Relaxed structures from a DFT study of these cases:
- As on Ga's site with added H near the interface of Al2O3 on As-terminated In0.5Ga0.5As(001)
- As on Ga's site near the interface of Al2O3 on As-terminated In0.5Ga0.5As(001)

They can include metastable forms and reference structures, such as a clean host or a free molecule. Learned potentials proposed many of the starting structures, and made any amorphous part.

A periodic cell (Al58As57Ga23H5In24O81, charge -1), relaxed in r2SCAN:
248
Lattice="11.849 0 0 0 11.7451 0 -0.5169 -0.4714 31.2563" pbc="T T T"
As 0.942 0.759 0.229
As 7.948 2.094 0.231
As 4.149 4.723 0.2
As 8.129 7.752 0.254
As 10.664 4.857 0.388
H 5.256 5.749 0.383
As 0.685 6.526 0.469
As 3.488 9.382 0.644
As 9.615 9.715 0.629
In 11.817 2.783 1.559
In 5.812 8.735 1.555
Ga 2.668 11.498 1.605
Ga 8.539 0.027 1.731
In 5.737 2.965 1.678
Ga 2.635 5.743 1.885
Ga 9.023 5.957 1.853
In 11.713 8.631 1.87
As 4.128 1.329 3.007
As 10.099 1.407 3.099
As 7.405 4.438 3.106
As 4.201 7.209 3.174
As 7.274 10.197 3.196
As 1.435 4.146 3.282
As 1.411 10.156 3.297
As 10.159 7.307 3.501
In 5.682 -0.056 4.634
Ga 8.708 2.851 4.571
Ga 2.869 2.758 4.658
In 5.733 5.74 4.689
Ga 2.83 8.666 4.668
In 11.608 11.647 4.663
In 11.741 5.668 4.772
Ga 8.676 8.777 4.753
As 1.444 1.338 6.103
As 7.346 1.383 6.074
As 10.044 4.25 6.146
As 7.309 7.256 6.143
As 4.152 10.179 6.13
As 4.188 4.221 6.155
As 1.477 7.21 6.156
As 10.059 10.204 6.191
Ga 2.794 -0.103 7.593
Ga 8.695 -0.067 7.601
In 5.781 2.786 7.643
In 11.693 2.8 7.596
Ga 2.816 5.726 7.593
Ga 8.691 5.776 7.584
In 5.747 8.728 7.637
In 11.688 8.682 7.607
As 4.16 7.197 9.045
As 1.427 10.199 9.039
As 4.174 1.32 9.105
As 10.084 1.351 9.064
As 1.426 4.294 9.058
As 7.347 4.314 9.069
As 10.058 7.224 9.065
As 7.357 10.206 9.081
Ga 2.807 8.717 10.449
Ga 2.798 2.837 10.524
Ga 8.724 2.837 10.503
In 11.631 5.722 10.537
In -0.16 -0.104 10.555
In 5.795 -0.114 10.63
In 5.72 5.74 10.564
Ga 8.714 8.725 10.552
As 1.357 7.328 11.862
As 1.452 1.375 11.989
As 7.397 1.438 12.035
As 4.156 4.249 12.046
As 10.071 4.213 12.026
As 7.326 7.226 11.988
As 4.213 10.049 11.977
As 10.099 10.187 12.031
Ga 2.732 5.889 13.247
Ga 2.936 -0.102 13.347
Ga 8.641 5.696 13.411
Ga 8.798 -0.005 13.496
In -0.157 2.76 13.542
In -0.176 8.69 13.518
In 5.725 2.728 13.628
In 5.795 8.645 13.595
As 1.173 4.687 14.722
As 9.931 7.181 14.846
As 1.478 10.272 14.794
As 4.046 7.091 14.908
As 7.426 10.292 14.894
As 3.982 1.359 14.958
As 7.306 4.363 15.054
As 10.206 1.343 15.181
H 2.139 3.859 15.546
Ga 2.876 8.845 16.233
In 5.575 -0.176 16.291
Ga 8.744 8.773 16.316
Ga 8.713 2.907 16.48
In 11.434 5.857 16.503
In 5.458 5.578 16.608
In -0.015 11.46 16.66
As 2.066 2.598 17.427
As 6.542 7.913 17.492
As 0.762 7.982 17.5
H 8.454 0.278 17.714
As 7.336 1.304 17.746
As 4.666 9.595 17.827
As 4.5 3.217 17.859
As 10.623 9.438 17.928
As 2.208 0.244 18.068
As 9.991 4.469 18.245
H 1.076 7.671 18.95
Al 2.837 3.875 19.442
O 9.603 -0.289 19.751
Al -0.119 3.692 19.831
O 6.863 5.885 19.822
O 1.349 4.76 19.857
Al 6.891 7.837 19.898
O -0.016 1.892 20.007
Al 8.62 5.698 19.967
Al 1.562 1.007 20.237
Al 7.474 1.726 20.175
O 6.909 9.614 20.182
O 4.564 0.43 20.333
O 8.76 7.476 20.403
Al 10.38 1.01 20.518
O 9.138 2.309 20.515
O 3.789 5.149 20.547
Al 8.319 10.641 20.526
Al 4.514 2.092 20.62
Al 5.622 10.862 20.637
O 6.17 2.838 20.684
O 2.668 2.484 20.796
Al 5.446 5.725 20.866
O 7.144 0.161 20.97
Al 2.139 5.857 21.087
O 5.436 7.502 21.085
O 2.618 7.539 21.448
O 1.124 -0.06 21.524
O 11.149 3.838 21.568
O 8.747 4.945 21.592
O 0.361 6.401 21.671
Al 9.84 8.228 21.67
O -0.321 8.894 21.898
O 9.104 9.847 21.898
Al 9.351 3.308 22.001
Al 4.143 8.319 22.018
O 4.716 10.048 22.009
O 10.456 0.698 22.302
Al 6.198 3.327 22.446
O 6.247 5.134 22.404
O 4.454 2.696 22.461
O 2 4.771 22.539
Al 1.062 7.838 22.454
Al 0.623 10.379 22.478
Al 0.192 4.95 22.625
O 7.812 2.546 22.655
Al 2.715 3.171 22.659
Al 7.928 5.883 22.907
O 9.272 7.151 22.994
O 1.908 9.378 23.105
Al 9.712 10.843 23.231
Al 11.426 1.809 23.32
O 1.228 2.455 23.309
Al 4.781 10.986 23.576
O 10.116 2.972 23.663
O 4.109 7.724 23.73
O 5.888 0.741 23.759
O 11.363 10.702 23.889
O 8.452 0.007 24.033
Al 7.471 1.478 24.017
O 3.527 0.525 24.111
O 1.243 7.269 24.15
O 6.133 3.148 24.316
O 11.442 5.146 24.316
O 7.089 7.027 24.254
Al 4.636 1.957 24.407
O 8.33 4.842 24.372
O 6.115 9.993 24.367
O 9.026 9.415 24.547
O 3.234 3.288 24.602
Al 8.801 7.694 24.633
Al 2.585 8.545 24.595
Al 5.394 7.178 24.792
Al 9.966 4.264 24.879
O 3.756 9.975 24.859
O -0.016 1.395 25.013
Al 7.691 10.431 24.964
Al 6.691 4.638 25.089
Al 1.538 2.411 25.178
O 5.12 5.473 25.266
Al 0.841 5.996 25.345
Al -0.133 -0.28 25.431
Al 3.011 -0.284 25.666
O 7.903 1.665 25.812
Al 3.615 4.6 25.791
O 2.516 5.906 25.962
O 9.571 6.958 25.973
Al 5.297 9.851 25.99
O 1.356 10.747 25.964
O 1.001 3.734 26.207
O 2.448 1.318 26.275
O 4.938 1.976 26.253
O 5.322 8.09 26.321
O 9.873 3.446 26.443
O 2.254 8.444 26.356
O 10.32 0.043 26.508
Al 9.524 1.663 26.607
O 7.084 10.264 26.603
Al 6.555 2.339 26.744
O 6.833 4.101 26.742
O 0.317 6.672 26.925
O 4.404 11.123 26.881
Al 10.615 7.533 27.228
O 11.154 9.237 27.271
O 3.513 3.851 27.448
Al 1.147 9.555 27.362
Al 3.507 2.033 27.52
Al 2.168 6.979 27.484
Al 1.122 3.666 27.957
Al 10.617 10.807 28.003
Al 5.219 7.623 28.054
Al 9.703 3.713 28.291
Al 6.769 4.846 28.336
O 3.85 6.532 28.272
Al 7.671 10.031 28.264
O 9.378 1.941 28.379
O 6.894 2.025 28.413
O 6.601 6.581 28.422
O 8.381 8.48 28.39
O 0.455 11.117 28.398
O 1.842 2.132 28.603
Al 4.745 11.226 28.643
O 11.366 4.115 28.658
O 1.705 5.286 28.702
O 1.771 8.435 28.685
O 9.038 11.12 28.723
O 8.475 4.914 28.755
O 10.343 6.769 28.828
O 4.708 9.163 28.784
O 4.446 1.344 28.901
Al 3.631 4.888 28.97
O 6.535 11.186 29.023
Al 8.445 6.867 29.085
Al 7.999 0.82 29.202
O 5.433 4.101 29.206
O 2.968 11.037 29.18
Al 1.548 0.464 29.344
Al -0.069 5.747 29.314
Al 3.064 9.276 29.589
Al 5.671 2.358 29.689
H 9.523 9.435 30.455

A periodic cell (Al58As57Ga23H5In24O81, charge -1), relaxed in r2SCAN:
248
Lattice="11.849 0 0 0 11.7451 0 -0.5169 -0.4714 31.2563" pbc="T T T"
As 0.933 0.756 0.199
As 7.941 2.091 0.232
As 4.131 4.712 0.185
As 8.099 7.74 0.236
As 10.619 4.815 0.378
H 5.235 5.733 0.41
As 0.641 6.486 0.474
As 3.451 9.357 0.621
As 9.576 9.701 0.638
In 11.775 2.748 1.562
In 5.763 8.712 1.564
Ga 2.624 11.466 1.601
Ga 8.496 0.005 1.741
In 5.694 2.935 1.679
Ga 8.976 5.93 1.839
Ga 2.595 5.705 1.883
In 11.663 8.592 1.879
As 4.072 1.301 3.013
As 10.053 1.38 3.111
As 7.353 4.413 3.11
As 4.144 7.179 3.181
As 7.221 10.174 3.206
As 1.382 4.118 3.29
As 1.357 10.127 3.297
As 10.098 7.273 3.506
Ga 8.648 2.823 4.582
In 5.614 11.653 4.648
Ga 2.8 2.721 4.675
In 5.668 5.702 4.699
Ga 2.761 8.628 4.679
In 11.544 11.603 4.677
In 11.674 5.631 4.784
Ga 8.61 8.739 4.767
As 1.364 1.301 6.125
As 7.276 1.353 6.085
As 4.075 10.143 6.145
As 4.115 4.19 6.172
As 9.972 4.22 6.167
As 1.4 7.177 6.175
As 7.233 7.223 6.161
As 9.986 10.169 6.21
Ga 8.612 -0.102 7.621
In 11.605 2.758 7.627
Ga 2.729 5.683 7.617
Ga 8.609 5.74 7.612
In 11.606 8.643 7.637
Ga 2.704 11.592 7.617
In 5.704 2.749 7.662
In 5.657 8.686 7.659
As 4.089 1.274 9.117
As 9.978 1.321 9.101
As 1.348 4.24 9.089
As 7.252 4.283 9.102
As 4.061 7.163 9.073
As 9.972 7.187 9.095
As 1.335 10.159 9.083
As 7.261 10.175 9.102
Ga 2.694 8.653 10.505
In 11.588 -0.132 10.589
Ga 2.718 2.766 10.56
Ga 8.608 2.801 10.554
In 5.609 5.702 10.599
In 11.541 5.669 10.563
Ga 8.609 8.69 10.574
In 5.686 -0.158 10.657
As 1.271 7.234 11.923
As 1.328 1.363 12.042
As 7.205 7.204 12.012
As 4.109 10.005 12.022
As 9.974 10.172 12.05
As 7.236 1.417 12.098
As 4.012 4.238 12.085
As 9.984 4.166 12.056
Ga 8.548 5.665 13.393
Ga 2.521 5.757 13.424
Ga 2.702 11.516 13.352
Ga 8.684 -0.009 13.527
In 11.535 8.616 13.484
In -0.183 2.853 13.654
In 5.625 2.852 13.67
In 5.655 8.57 13.661
As 9.829 7.124 14.835
As 1.338 10.129 14.827
As 4.063 1.104 14.929
As 7.332 10.237 14.898
As 3.971 6.975 14.991
As 1.37 4.384 15.066
As 7.254 4.372 15.105
As 10.127 1.305 15.166
H 1.284 1.241 15.416
Ga 2.776 8.743 16.271
Ga 8.636 8.686 16.311
As 2.262 1.91 16.435
In 11.438 5.766 16.366
Ga 8.678 2.872 16.471
In 5.612 11.441 16.486
In -0.192 11.322 16.682
In 5.463 5.544 16.752
As 0.637 7.901 17.506
As 6.489 7.895 17.52
H 8.467 0.237 17.706
As 7.359 1.27 17.793
As 4.589 3.261 17.908
As 10.474 9.319 17.939
As 4.534 9.515 17.898
As 2.106 -0.021 18.01
As 9.988 4.494 18.221
H 0.933 7.554 18.952
Al 3.026 4.005 19.412
O 9.69 -0.231 19.74
O 1.426 4.714 19.724
Al -0.128 3.762 19.826
O 6.918 5.928 19.835
O 0.081 1.969 19.909
Al 6.947 7.877 19.895
Al 8.667 5.723 19.958
Al 1.649 1.046 20.13
O 6.978 9.665 20.144
Al 7.579 1.736 20.201
O 4.667 0.464 20.273
O 8.805 7.503 20.402
Al 10.496 1.058 20.49
Al 4.633 2.148 20.473
O 9.233 2.341 20.522
O 3.841 5.24 20.52
Al 8.407 10.674 20.494
O 2.745 2.521 20.656
O 6.294 2.85 20.694
Al 5.714 10.911 20.652
Al 5.509 5.779 20.87
O 7.244 0.181 21.008
Al 2.162 5.89 21.018
O 5.497 7.553 21.09
O 1.171 -0.047 21.389
O 2.665 7.569 21.4
O 11.209 3.873 21.562
O 8.806 4.976 21.59
O 0.423 6.418 21.604
Al 9.894 8.258 21.649
O -0.261 8.92 21.848
O 9.175 9.88 21.877
Al 9.404 3.342 22.007
Al 4.183 8.368 21.989
O 4.774 10.095 21.994
O 10.55 0.748 22.278
O 4.499 2.736 22.392
Al 6.25 3.348 22.429
O 6.296 5.163 22.399
Al 1.122 7.877 22.393
Al 0.683 10.423 22.406
O 2.048 4.781 22.457
Al 2.772 3.183 22.581
Al 0.252 4.99 22.608
O 7.88 2.585 22.67
Al 7.979 5.918 22.895
O 9.337 7.182 22.982
O 1.973 9.424 23.045
Al 9.775 10.879 23.207
Al -0.362 1.859 23.308
O 1.3 2.468 23.262
Al 4.833 11.025 23.56
O 5.936 0.779 23.736
O 10.184 3.021 23.661
O 4.152 7.762 23.7
O 11.435 10.733 23.843
O 8.517 0.042 24.016
Al 7.522 1.502 24.007
O 3.575 0.559 24.091
O 1.29 7.314 24.09
O 7.138 7.077 24.224
O 6.164 3.18 24.293
O -0.351 5.193 24.295
Al 4.68 1.993 24.386
O 8.374 4.88 24.369
O 6.17 10.036 24.35
O 9.089 9.451 24.527
O 3.285 3.319 24.574
Al 8.853 7.73 24.613
Al 2.634 8.591 24.554
Al 5.44 7.214 24.763
O 3.808 10.01 24.834
Al 10.016 4.311 24.878
Al 7.752 10.463 24.946
O 0.056 1.421 24.981
Al 1.607 2.436 25.15
Al 6.728 4.662 25.073
O 5.163 5.51 25.245
Al 0.879 6.077 25.307
Al -0.078 -0.25 25.395
Al 3.063 -0.255 25.648
O 7.942 1.688 25.803
Al 3.655 4.632 25.766
O 2.543 5.929 25.928
O 1.406 10.77 25.932
O 9.615 6.986 25.954
Al 5.352 9.881 25.969
O 4.982 1.997 26.234
O 1.042 3.73 26.194
O 2.5 1.34 26.26
O 5.363 8.122 26.298
O 2.291 8.466 26.313
O 9.911 3.477 26.434
O 10.377 0.081 26.48
Al 9.564 1.694 26.596
O 7.141 10.284 26.583
Al 6.593 2.36 26.738
O 6.861 4.123 26.727
O 0.354 6.72 26.89
O 4.45 11.14 26.868
Al 10.648 7.566 27.218
O 11.192 9.27 27.251
Al 1.188 9.58 27.328
O 3.558 3.882 27.425
Al 3.549 2.063 27.504
Al 2.203 7.006 27.456
Al 1.151 3.683 27.938
Al 5.251 7.648 28.031
Al 10.668 10.845 27.98
O 3.882 6.555 28.244
Al 7.723 10.05 28.245
Al 9.735 3.736 28.289
Al 6.795 4.87 28.321
O 9.414 1.963 28.367
O 6.933 2.057 28.41
O 6.633 6.606 28.393
O 8.431 8.497 28.376
O 0.51 11.147 28.366
O 1.887 2.158 28.593
O 1.814 8.466 28.648
Al 4.786 11.247 28.63
O -0.449 4.132 28.653
O 8.504 4.942 28.735
O 1.732 5.316 28.678
O 9.086 11.145 28.702
O 10.385 6.785 28.813
O 4.743 9.184 28.776
O 4.488 1.368 28.879
Al 3.661 4.913 28.952
O 6.581 11.205 28.999
Al 8.476 6.882 29.07
Al 8.033 0.839 29.193
O 5.462 4.131 29.204
O 3.016 11.065 29.184
Al 1.59 0.489 29.333
Al -0.034 5.761 29.311
Al 3.097 9.299 29.576
Al 5.702 2.384 29.683
H 9.487 9.446 30.469

A periodic cell (Al58As57Ga23H5In24O81, charge -1), relaxed in r2SCAN:
248
Lattice="11.849 0 0 0 11.7451 0 -0.5169 -0.4714 31.2563" pbc="T T T"
As 0.942 0.77 0.22
As 7.941 2.097 0.216
As 4.148 4.732 0.192
As 8.126 7.761 0.246
As 10.668 4.874 0.388
H 5.255 5.76 0.368
As 0.69 6.541 0.469
As 3.486 9.391 0.634
As 9.611 9.725 0.623
In 11.819 2.794 1.555
In 5.808 8.746 1.552
Ga 2.666 11.508 1.599
Ga 8.535 0.037 1.728
In 5.736 2.977 1.673
Ga 2.638 5.753 1.884
Ga 9.021 5.972 1.851
In 11.71 8.646 1.869
As 4.125 1.342 3.004
As 10.097 1.421 3.095
As 7.404 4.451 3.104
As 4.199 7.222 3.174
As 7.269 10.21 3.196
As 1.434 4.159 3.284
As 1.409 10.17 3.295
As 10.156 7.322 3.5
In 5.678 -0.041 4.635
Ga 8.708 2.866 4.571
Ga 2.867 2.77 4.66
In 5.731 5.753 4.689
Ga 2.824 8.677 4.669
In 11.605 11.662 4.663
In 11.736 5.684 4.773
Ga 8.672 8.791 4.756
As 1.438 1.354 6.107
As 7.343 1.401 6.074
As 7.303 7.271 6.148
As 4.145 10.194 6.131
As 4.187 4.235 6.159
As 10.039 4.267 6.151
As 1.47 7.225 6.162
As 10.055 10.22 6.193
Ga 2.783 -0.093 7.598
Ga 8.691 -0.047 7.603
In 11.694 2.823 7.603
Ga 2.807 5.734 7.596
Ga 8.685 5.794 7.594
In 5.739 8.746 7.639
In 11.683 8.701 7.617
In 5.79 2.811 7.652
As 4.15 7.211 9.042
As 4.172 1.338 9.098
As 10.079 1.374 9.067
As 1.425 4.309 9.076
As 7.351 4.334 9.095
As 10.052 7.243 9.073
As 1.417 10.218 9.058
As 7.351 10.227 9.084
Ga 2.808 2.839 10.534
Ga 8.744 2.861 10.53
Ga 2.784 8.704 10.458
In -0.174 -0.073 10.568
In 5.786 -0.088 10.626
In 11.621 5.743 10.553
In 5.705 5.766 10.575
Ga 8.706 8.749 10.558
As 1.343 7.331 11.893
As 1.413 1.433 12.009
As 7.389 1.461 12.046
As 7.313 7.257 11.993
As 4.209 10.049 11.96
As 10.077 10.226 12.041
As 10.099 4.226 12.067
As 4.1 4.314 12.056
Ga 2.803 -0.178 13.255
Ga 8.656 5.737 13.4
Ga 2.571 5.832 13.371
Ga 8.804 0.041 13.528
In -0.203 8.71 13.509
In 5.784 2.916 13.554
In 5.779 8.658 13.616
In -0.053 2.917 13.672
As 4.28 1.112 14.716
As 1.452 10.276 14.819
As 4.018 7.112 14.893
As 9.95 7.182 14.853
As 7.446 10.287 14.901
As 1.528 4.44 15.068
As 7.327 4.426 15.082
As 10.233 1.391 15.177
H 3.229 1.854 15.572
Ga 2.853 8.834 16.25
Ga 8.762 8.758 16.323
In 5.68 -0.247 16.439
In 11.551 5.784 16.366
Ga 8.754 2.95 16.487
In 5.408 5.595 16.593
In -0.031 11.487 16.687
As 2.152 2.54 17.325
As 6.539 7.901 17.491
As 0.745 7.958 17.472
H 8.519 0.322 17.724
As 7.388 1.332 17.758
As 4.555 3.194 17.842
As 10.633 9.431 17.931
As 4.643 9.562 17.875
As 2.226 0.183 18.085
As 10.018 4.521 18.205
H 1.091 7.658 18.916
Al 2.854 3.861 19.384
O 9.614 -0.295 19.745
Al -0.142 3.696 19.813
O 1.357 4.723 19.81
O 6.872 5.873 19.806
Al 8.63 5.69 19.945
Al 6.902 7.827 19.888
O -0.007 1.895 19.975
Al 1.564 0.998 20.221
Al 7.483 1.722 20.189
O 6.923 9.605 20.174
O 4.576 0.419 20.319
O 8.763 7.467 20.393
Al 10.393 1.006 20.505
O 9.15 2.304 20.507
O 3.795 5.137 20.496
Al 8.329 10.634 20.517
Al 4.519 2.079 20.604
Al 5.629 10.845 20.622
O 6.169 2.832 20.674
O 2.678 2.478 20.755
Al 5.45 5.714 20.84
O 7.152 0.151 20.964
Al 2.142 5.839 21.04
O 5.442 7.491 21.069
O 2.627 7.521 21.417
O 1.113 -0.053 21.517
O 11.152 3.833 21.553
O 8.751 4.938 21.575
O 0.371 6.387 21.631
Al 9.845 8.22 21.656
O -0.314 8.882 21.875
O 9.113 9.839 21.889
Al 9.354 3.305 21.991
Al 4.146 8.308 21.997
O 4.72 10.038 21.995
O 10.458 0.694 22.29
O 4.451 2.687 22.444
Al 6.196 3.323 22.434
O 6.246 5.128 22.385
Al 1.074 7.826 22.417
O 2.011 4.765 22.502
Al 0.625 10.369 22.459
O 7.811 2.537 22.636
Al 2.716 3.165 22.634
Al 0.204 4.945 22.603
Al 7.93 5.876 22.887
O 9.274 7.145 22.982
O 1.919 9.37 23.071
Al 9.715 10.838 23.219
Al 11.431 1.805 23.302
O 1.229 2.459 23.287
O 10.119 2.966 23.65
Al 4.782 10.979 23.56
O 5.888 0.737 23.745
O 4.109 7.718 23.711
O 11.366 10.688 23.874
O 8.453 0 24.021
Al 7.472 1.47 24.002
O 3.527 0.519 24.095
O 1.246 7.265 24.116
O 7.088 7.016 24.241
O 6.132 3.147 24.3
O -0.401 5.143 24.293
Al 4.634 1.952 24.393
O 8.333 4.835 24.353
O 6.115 9.988 24.354
O 9.026 9.407 24.538
O 3.233 3.284 24.586
Al 8.8 7.686 24.62
Al 2.586 8.541 24.571
Al 5.392 7.172 24.777
O 3.755 9.969 24.843
Al 9.971 4.262 24.863
O -0.005 1.383 24.988
Al 7.692 10.424 24.952
Al 6.692 4.638 25.072
Al 1.541 2.405 25.162
O 5.117 5.467 25.252
Al 0.838 6.007 25.32
Al -0.132 -0.287 25.413
Al 3.012 -0.289 25.651
O 7.902 1.662 25.796
Al 3.612 4.595 25.776
O 2.508 5.897 25.942
O 1.357 10.741 25.949
O 9.569 6.947 25.961
Al 5.297 9.844 25.975
O 4.937 1.974 26.237
O 0.994 3.717 26.196
O 2.45 1.312 26.261
O 5.32 8.084 26.306
O 2.249 8.436 26.332
O 9.873 3.443 26.426
O 10.323 0.043 26.491
Al 9.522 1.66 26.592
O 7.083 10.255 26.59
Al 6.554 2.339 26.728
O 6.834 4.101 26.726
O 0.315 6.675 26.898
O 4.405 11.117 26.866
Al 10.613 7.528 27.216
O 11.152 9.234 27.256
Al 1.146 9.549 27.344
O 3.509 3.848 27.433
Al 3.504 2.03 27.506
Al 2.161 6.973 27.465
Al 1.115 3.66 27.944
Al 5.214 7.618 28.04
Al 10.617 10.804 27.986
Al 9.699 3.711 28.273
Al 6.766 4.845 28.323
O 3.845 6.527 28.253
Al 7.672 10.025 28.251
O 9.375 1.938 28.363
O 6.892 2.021 28.396
O 6.599 6.579 28.412
O 8.387 8.476 28.377
O 0.454 11.114 28.385
O 1.842 2.128 28.59
Al 4.744 11.222 28.629
O 11.361 4.107 28.651
O 8.473 4.911 28.743
O 1.696 5.283 28.689
O 1.772 8.433 28.666
O 9.038 11.118 28.706
O 10.346 6.761 28.817
O 4.705 9.158 28.77
O 4.445 1.34 28.886
Al 3.625 4.885 28.956
O 6.535 11.182 29.009
Al 8.446 6.863 29.076
Al 7.996 0.816 29.187
O 5.429 4.098 29.191
O 2.967 11.035 29.165
Al 1.547 0.461 29.331
Al -0.076 5.734 29.321
Al 3.062 9.274 29.575
Al 5.67 2.355 29.673
H 9.519 9.449 30.45

A periodic cell (Al58As57Ga23H5In24O81, net moment 1 μB), relaxed in r2SCAN:
248
Lattice="11.849 0 0 0 11.7451 0 -0.5169 -0.4714 31.2563" pbc="T T T"
As 0.933 0.745 0.21
As 7.944 2.079 0.241
As 4.134 4.708 0.195
As 8.109 7.739 0.247
As 10.634 4.822 0.389
H 5.241 5.73 0.406
As 0.656 6.49 0.485
As 3.462 9.353 0.628
As 9.589 9.699 0.641
In 11.791 2.749 1.561
In 5.78 8.715 1.559
Ga 2.638 11.465 1.601
Ga 8.511 0.003 1.746
In 5.707 2.936 1.683
Ga 8.992 5.932 1.849
Ga 2.61 5.706 1.893
In 11.679 8.599 1.881
As 4.089 1.3 3.014
As 10.07 1.382 3.112
As 7.371 4.413 3.112
As 4.165 7.183 3.181
As 7.238 10.171 3.21
As 1.4 4.113 3.294
As 1.378 10.127 3.3
As 10.118 7.277 3.51
Ga 8.67 2.825 4.578
In 5.636 11.656 4.644
Ga 2.824 2.719 4.673
In 5.692 5.708 4.694
Ga 2.786 8.631 4.676
In 11.568 11.609 4.671
In 11.698 5.635 4.779
Ga 8.632 8.743 4.766
As 1.394 1.295 6.128
As 7.301 1.355 6.084
As 4.102 10.145 6.145
As 4.142 4.193 6.167
As 9.998 4.223 6.164
As 1.429 7.178 6.172
As 7.26 7.223 6.162
As 10.013 10.173 6.206
Ga 8.642 -0.097 7.609
In 11.639 2.765 7.61
Ga 2.762 5.686 7.605
Ga 8.641 5.744 7.604
In 11.636 8.648 7.621
Ga 2.734 11.587 7.618
In 5.733 2.757 7.65
In 5.688 8.691 7.651
As 4.118 1.285 9.11
As 10.018 1.324 9.086
As 1.379 4.249 9.079
As 7.287 4.285 9.097
As 4.097 7.163 9.069
As 10.006 7.195 9.088
As 1.371 10.141 9.089
As 7.298 10.177 9.095
Ga 2.748 2.778 10.539
Ga 8.656 2.805 10.529
In 11.581 5.683 10.544
Ga 2.729 8.629 10.509
In 5.721 -0.149 10.63
In 11.621 -0.135 10.565
In 5.655 5.715 10.586
Ga 8.649 8.697 10.56
As 1.359 1.369 12.019
As 10.015 4.19 12.039
As 1.314 7.203 11.954
As 7.255 7.213 12.009
As 4.148 10.009 11.999
As 10.022 10.169 12.045
As 7.299 1.409 12.066
As 4.064 4.234 12.072
Ga 2.74 11.523 13.306
Ga 2.614 5.737 13.436
Ga 8.599 5.688 13.396
Ga 8.725 -0.017 13.506
In 11.595 8.635 13.486
In -0.201 2.817 13.603
In 5.726 2.871 13.612
In 5.705 8.598 13.631
As 4.168 1.105 14.832
As 9.894 7.138 14.847
As 1.379 10.183 14.823
As 7.376 10.248 14.895
As 3.997 7.035 14.972
As 1.315 4.379 15.051
As 7.29 4.406 15.095
As 10.129 1.323 15.164
H 1.369 1.409 15.301
As 2.408 2.062 16.262
Ga 8.699 8.721 16.314
Ga 2.817 8.795 16.266
In 11.455 5.801 16.449
Ga 8.689 2.904 16.473
In 5.66 11.466 16.474
In 5.463 5.595 16.69
In -0.168 11.388 16.653
As 0.698 7.945 17.519
As 6.525 7.911 17.518
H 8.467 0.295 17.735
As 7.353 1.323 17.798
As 4.527 3.327 17.803
As 2.127 0.211 17.911
As 10.543 9.375 17.948
As 4.6 9.533 17.886
As 9.983 4.502 18.24
H 1.004 7.624 18.968
Al 3.017 3.992 19.425
O 9.66 -0.227 19.741
O 1.417 4.701 19.734
Al -0.146 3.769 19.85
O 6.901 5.92 19.83
O 0.049 1.977 19.926
Al 6.936 7.873 19.905
Al 8.65 5.725 19.971
Al 1.617 1.07 20.119
Al 7.532 1.755 20.218
O 6.966 9.657 20.156
O 4.611 0.422 20.284
O 8.792 7.504 20.399
Al 10.461 1.064 20.498
O 9.197 2.35 20.522
O 3.837 5.211 20.529
Al 8.381 10.682 20.507
Al 4.566 2.075 20.605
O 2.74 2.518 20.645
O 6.201 2.845 20.69
Al 5.685 10.884 20.653
Al 5.496 5.775 20.874
O 7.2 0.185 20.994
Al 2.15 5.876 21.029
O 5.48 7.547 21.088
O 1.162 -0.086 21.322
O 2.656 7.553 21.401
O 11.183 3.879 21.579
O 8.776 4.976 21.599
O 0.41 6.413 21.599
Al 9.877 8.257 21.654
O -0.277 8.915 21.845
O 9.159 9.881 21.877
Al 9.376 3.344 22.016
Al 4.167 8.354 22.001
O 4.761 10.077 22.005
O 10.538 0.755 22.278
O 4.459 2.704 22.426
Al 6.214 3.35 22.442
O 6.269 5.157 22.402
Al 1.108 7.874 22.392
Al 0.673 10.42 22.389
O 2.023 4.78 22.475
O 7.838 2.572 22.646
Al 0.224 5.001 22.621
Al 2.75 3.2 22.678
Al 7.953 5.919 22.912
O 9.32 7.179 22.984
O 1.961 9.418 23.038
Al 9.76 10.861 23.222
Al 11.45 1.861 23.332
O 1.273 2.448 23.285
Al 4.819 11.007 23.573
O 5.919 0.768 23.738
O 10.141 3.019 23.671
O 4.134 7.746 23.706
O 11.431 10.739 23.832
O 8.501 0.04 24.011
Al 7.502 1.498 24.008
O 3.559 0.543 24.102
O 1.268 7.309 24.087
O 7.122 7.084 24.219
O 6.142 3.17 24.296
O -0.373 5.187 24.306
Al 4.666 1.967 24.414
O 8.343 4.873 24.378
O 6.16 10.029 24.361
O 9.081 9.455 24.525
O 3.263 3.313 24.585
Al 8.839 7.732 24.617
Al 2.615 8.584 24.559
Al 5.425 7.204 24.771
O 3.794 9.994 24.841
Al 9.989 4.313 24.895
O 0.014 1.416 25.005
Al 7.74 10.465 24.956
Al 6.708 4.641 25.094
Al 1.569 2.415 25.182
O 5.148 5.499 25.252
Al 0.856 6.082 25.315
Al -0.1 -0.266 25.402
Al 3.048 -0.273 25.661
O 7.924 1.68 25.804
Al 3.636 4.627 25.785
O 2.52 5.919 25.93
O 1.388 10.757 25.933
O 9.602 6.979 25.952
Al 5.343 9.867 25.982
O 4.968 1.985 26.246
O 1.02 3.715 26.214
O 2.486 1.325 26.27
O 5.353 8.108 26.305
O 2.271 8.453 26.317
O 9.89 3.47 26.443
O 10.348 0.058 26.481
Al 9.551 1.681 26.599
O 7.133 10.272 26.591
O 6.843 4.104 26.743
Al 6.58 2.341 26.758
O 0.334 6.713 26.898
O 4.439 11.129 26.872
Al 10.625 7.556 27.23
O 11.175 9.259 27.256
Al 1.17 9.568 27.335
O 3.543 3.87 27.434
Al 3.53 2.051 27.522
Al 2.183 6.995 27.466
Al 1.133 3.671 27.957
Al 5.237 7.633 28.039
Al 10.651 10.831 27.987
O 3.866 6.541 28.245
Al 9.72 3.721 28.3
Al 6.781 4.857 28.337
Al 7.713 10.032 28.255
O 9.402 1.946 28.37
O 6.922 2.038 28.425
O 6.619 6.593 28.407
O 8.425 8.479 28.371
O 0.493 11.138 28.368
O 1.875 2.145 28.603
Al 4.774 11.232 28.638
O -0.466 4.118 28.668
O 8.49 4.926 28.749
O 1.716 5.304 28.687
O 1.8 8.454 28.654
O 9.074 11.128 28.715
O 10.37 6.77 28.822
O 4.729 9.171 28.777
O 4.477 1.353 28.89
Al 3.646 4.902 28.963
O 6.569 11.187 29.007
Al 8.465 6.869 29.083
Al 8.023 0.82 29.205
O 5.447 4.114 29.211
O 3 11.051 29.182
Al 1.576 0.474 29.34
Al -0.052 5.747 29.328
Al 3.084 9.286 29.58
Al 5.689 2.369 29.697
H 9.499 9.439 30.47
